Task: estimate the rev-vdW-DF2 result for In/TaC(100) (single adatom, bare surface) (remark: the same calculation in r2SCAN+rVV10 missed its lab check on barriers).
Answer: lowest hopping diffusion barrier 0.168 eV

Task: estimate the rev-vdW-DF2 result for a single Rh adatom on monolayer h-BN (remark: the same calculation in r2SCAN+rVV10 missed its lab check on barriers).
Answer: lowest hopping diffusion barrier 0.049 eV

Q: What does PBEsol give for a single Nb adatom on Cu(100) (remark: the same calculation in r2SCAN+rVV10 missed its lab check on barriers)?
A: The lowest hopping diffusion barrier is 0.653 eV and the adatom–substrate atom exchange barrier is 0.604 eV.

Task: estimate the PBEsol result for an individual V atom on the (100) surface of Rh (remark: the same calculation in r2SCAN+rVV10 missed its lab check on barriers).
Answer: lowest hopping diffusion barrier 0.897 eV and adatom–substrate atom exchange barrier 0.976 eV

Task: estimate the PBEsol result for an isolated Zn atom on 2×1-reconstructed Si(100) with each dimer atom capped by one Cl (remark: the same calculation in r2SCAN+rVV10 missed its lab check on barriers; it may desorb before it hops).
Answer: lowest hopping diffusion barrier 0.644 eV

Q: What does RPBE give for a single adsorbed manganese atom on (111)-oriented nickel strained 1.5% in biaxial tension (remark: not checked against measurements)?
A: The lowest hopping diffusion barrier is 0.065 eV.

Q: What does rev-vdW-DF2 give for V/TiN(111) (Ti-terminated, clean), single adatom (remark: the same calculation in r2SCAN+rVV10 missed its lab check on barriers; the program warned about an electronic state)?
A: The lowest hopping diffusion barrier is 0.137 eV.

Q: What does RPBE give for a single W adatom on one layer of pseudomorphic Cu on Ir(111) (remark: not checked against measurements; the adatom is metastable, as it's lower once it enters or rearranges the surface; it may sink or react before it hops; it's partly embedded in the top layer; the added element's arrangement is assumed)?
A: The lowest hopping diffusion barrier is 1.493 eV and the adatom–substrate atom exchange barrier is 0.042 eV.

Task: estimate the RPBE result for a single Co adatom on the Ru_0.75Ti_0.25 top layer of Ru(0001) (remark: not checked against measurements; the added element's arrangement is assumed).
Answer: lowest hopping diffusion barrier 0.594 eV

Q: What does HSE06//r2SCAN+rVV10 give for S/GaN(10-10) (single adatom, bare surface) (remark: the same calculation in r2SCAN+rVV10 missed its lab check on barriers; assumes that the spin changes freely along the path)?
A: The lowest hopping diffusion barrier is 1.524 eV and the hopping diffusion barrier E_hop along the next-easiest direction after the easiest is 1.556 eV.

Q: What does r2SCAN+rVV10 give for an individual Si atom on the (100) surface of Ta (remark: this method missed its lab check on barriers)?
A: The lowest hopping diffusion barrier is 2.459 eV and the adatom–substrate atom exchange barrier is 2.583 eV.

Task: estimate the PBEsol result for Nb/InP(110) (single adatom, bare surface) (remark: the same calculation in r2SCAN+rVV10 missed its lab check on barriers; the adatom is only metastable, as it can enter the surface; the adatom is metastable, as it's lower once it enters or rearranges the surface; it may sink or react before it hops; it lies within the top layers, so is no ordinary adatom).
Answer: lowest hopping diffusion barrier 1.448 eV

Q: What does RPBE give for a lone antimony adatom on bare cubic-phase TaN(100) with a distorted structure (remark: the same calculation in r2SCAN+rVV10 missed its lab check on barriers; the saddle is unconfirmed; a soft, vacancy-free slab, unlike the real crystal)?
A: The lowest hopping diffusion barrier is 0.275 eV.

Task: estimate the r2SCAN+rVV10 result for a lone Co adatom on 1.5% biaxially compressed Pt(111) (remark: not checked against measurements).
Answer: lowest hopping diffusion barrier 0.182 eV

Task: estimate the rev-vdW-DF2 result for B/WC(0001) (W-terminated, clean), single adatom (remark: the same calculation in r2SCAN+rVV10 missed its lab check on barriers).
Answer: lowest hopping diffusion barrier 0.216 eV

Task: estimate the r2SCAN+rVV10 result for Sb_1 on monolayer MoSe2 (remark: this method missed its lab check on barriers).
Answer: lowest hopping diffusion barrier 0.019 eV

Task: estimate the r2SCAN+rVV10 result for a single P adatom on bare tetragonal W2N(001), of the β-Mo2N type (remark: this method missed its lab check on barriers; a lower route may have been missed; the slab's magnetism may be an artefact; the surface is metastable, as it has a lower form).
Answer: lowest hopping diffusion barrier 2.309 eV and hopping diffusion barrier E_hop along the next-easiest direction after the easiest 2.309 eV

Q: What does r2SCAN+rVV10 give for an individual V atom on the (100) surface of Au (remark: this method missed its lab check on barriers)?
A: The lowest hopping diffusion barrier is 0.867 eV and the adatom–substrate atom exchange barrier is 0.227 eV.

Q: What does PBEsol give for Ga_1 on monolayer MoTe2 (remark: the same calculation in r2SCAN+rVV10 missed its lab check on barriers)?
A: The lowest hopping diffusion barrier is 0.211 eV.

Task: estimate the RPBE result for an individual Sn atom on the (100) surface of W (remark: the same calculation in r2SCAN+rVV10 missed its lab check on barriers).
Answer: lowest hopping diffusion barrier 1.022 eV, hopping diffusion barrier E_hop along the next-easiest direction after the easiest 1.289 eV and adatom–substrate atom exchange barrier 1.579 eV

Q: What does r2SCAN+rVV10 give for an individual Ag atom on the (0001) surface of Mg (remark: this method missed its lab check on barriers)?
A: The lowest hopping diffusion barrier is 0.025 eV.

Task: estimate the r2SCAN+rVV10 in VASP result for Ge/InAs(110) (single adatom, bare surface) (remark: this method missed its lab check on barriers).
Answer: lowest hopping diffusion barrier 0.478 eV